DFT results

amorphous-phase InGaZnO$_4$, O atom (bonded to 3 In and 1 Ga; 2.47 Å from the defect) at interstitial H (charge +1; as a hydroxyl; nearest metals Ga at 2.3 Å, Zn at 2.4 Å, Zn at 2.6 Å, In at 2.8 Å and In at 2.8 Å) / DFT-r2SCAN (remark: such values missed their lab check; a learned potential made the glass; includes a lasting rearrangement of the glass) / ¹⁷O QCC (C_Q) 2.25 MHz / η$_Q$ 0.46
AlB2-type vanadium diboride / LAK (remark: not checked against measurements) / a-axis ρ₀λ figure of merit in the constant-mean-free-path approximation 7.86 ×10⁻¹⁶ Ω m² / resistivity–mean free path product for transport along c, constant-λ approximation 6.12 ×10⁻¹⁶ Ω m² / direction-averaged ρ₀λ product (constant mean free path approximation) 7.18 ×10⁻¹⁶ Ω m²
cobalt monosilicide (CoSi) [P2$_1$3], indium incorporated on the cobalt sublattice (In$_\text{Co}$) / LAK + defect scattering theory (remark: not checked against measurements; only the initial slope, as a whole at.% may add far less; may not be converged with the cell's size) / residual resistivity per atomic percent in the dilute limit 1990 μΩ cm per at.%
gas-phase dissociative ionization e⁻ + ZrCl3(OPh) → ZrCl2(OPh)⁺ + Cl + 2 e⁻ / r²SCAN-D4//ωB97X-D3(BJ) (remark: not checked against measurements) / reaction threshold energy from thermochemistry at 0 K 12.05 eV
a shorted capacitor of wurtzite AlN (0001) between MoSi2(110) electrodes, 8 cation planes thick, tetragonal MoSi2 strained to fit the film, abrupt single-domain model / LDA on r²SCAN+rVV10 geometries (remark: the same calculation in r2SCAN+rVV10 missed its lab check; an electrode reconstructed; includes any change in the interface's bonding) / n-type SBH difference between polarization states (away from minus toward the electrode) 0.06 eV
reactant complex of the gas-phase reaction Si(CH3)3(NHSi(CH3)3) + Si(OH)2(OSiH3)2 → Si(CH3)3(OSi(OH)(OSiH3)2) + Si(CH3)3(NH2), singlet; second reactant: a molecular model of a geminal silanol; surface modeled: silica / PW6B95-D3(BJ)//ωB97X-D3(BJ) (remark: not checked against measurements) / relative enthalpy ΔH at 298 K (isolated reactants taken as zero) -39.7 kJ/mol
Pt$_5$HgP [P4/mmm], r2SCAN structure / DFT-PBEsol / G/A (ballistic) across (001) 0.462 ×10¹⁵ S/m² / G/A (ballistic) across (100) 0.490 ×10¹⁵ S/m² / G/A (ballistic) across (110) 0.487 ×10¹⁵ S/m² / G/A (ballistic) across (101) 0.498 ×10¹⁵ S/m² / G/A (ballistic) across (111) 0.498 ×10¹⁵ S/m²
a-InGaZnO (In:Ga:Zn = 1:3:2), O atom (bonded to 1 In and 2 Ga; 3.21 Å from the defect) at an O vacancy (charge 0; the missing O was bonded to 1 In and 2 Ga; nearest metals Ga at 1.5 Å, Ga at 1.6 Å, In at 2.7 Å, Zn at 3.3 Å and In at 3.5 Å) / HSE06 on r²SCAN geometries (remark: such values missed their lab check; a learned potential made the glass) / ¹⁷O QCC (C_Q) 6.17 MHz